* HgGeSe in P21/m, no. 11: DFT-PBEsol formation energy -0.13 eV per atom
* BiInCs2I6 in R3, no. 146: PET-MAD-S 1.6 (machine-learned potential) (remark: doubtful) formation energy -1.22 eV per atom
* ordered InP0.375Sb0.625 in P3m1, no. 156: DFT-HSE06 (remark: doubtful: it includes the strain energy of another functional's geometry) formation energy -0.20 eV per atom
* NbPt2Ge2 in I4/mmm, no. 139: PET-OMat-S (machine-learned potential) formation energy -0.10 eV per atom
* AlB3N4 in Amm2, no. 38: RPA@r2SCAN formation energy -1.02 eV per atom
* NbLiF6 in R-3, no. 148: vdW-DF-cx (remark: doubtful: it relaxed to a cell whose proportions differ from the given one's by over 8%) formation energy -3.28 eV per atom
* AuRb4I2Cl in Imma, no. 74: PET-OMat-S (machine-learned potential) formation energy -1.38 eV per atom
* ordered MnHgSe0.5Te1.5 in P3m1, no. 156: MACE-MPA-0 (machine-learned potential) formation energy -0.17 eV per atom
* PtTe in P63/mmc, no. 194: DFT-PBEsol formation energy -0.22 eV per atom
* InCaNaF6 in P3, no. 143: PET-MAD-S 1.6 (machine-learned potential) formation energy -3.35 eV per atom
* Fe2PtNi3 in P4/mmm: DFT-PBEsol formation energy -0.03 eV per atom
* ordered CuSn0.5Si0.5P2 in Aem2, no. 39: DFT (LDA) (remark: doubtful: it includes the strain energy of another functional's geometry) formation energy 0.01 eV per atom
* SrGeTe2 in P4/mmm, no. 123: DFT-r2SCAN formation energy -0.89 eV per atom
* Hf3Sb2 in R-3m, no. 166: DFT-r2SCAN formation energy -0.39 eV per atom
* ordered In0.8Ga0.2P0.6As0.4 in Imm2, no. 44: DFT-PBEsol formation energy -0.22 eV per atom
* SrPd3Cu2 in P6/mmm: SCAN formation energy -0.40 eV per atom
* ordered Sc3P2Se0.5S0.5 in C2, no. 5: WC (remark: doubtful: it includes the strain energy of another functional's geometry) formation energy -1.77 eV per atom
* Mo2WCrC2N2 in P-3m1, no. 164: DFT-r2SCAN formation energy -0.27 eV per atom
* SmLiS2 in Fd-3m, no. 227: MACE-MPA-0 (machine-learned potential) formation energy -1.80 eV per atom
* V5Pb in Cmmm: DFT-HSE06 formation energy 0.07 eV per atom
* Al4Ga2P3As3 in P3m1, no. 156: GAM formation energy -0.03 eV per atom
* AlCo3Pt in Imm2, no. 44: optPBE-vdW formation energy -0.28 eV per atom
* orthorhombic GeS in Pnma, no. 62: r2SCAN+rVV10 formation energy -0.33 eV per atom; vs experimental value: formation enthalpy = -69 kJ/mol (orthorhombic)
* CdBa5 in C2/m, no. 12: DFT-HSE06 formation energy -0.08 eV per atom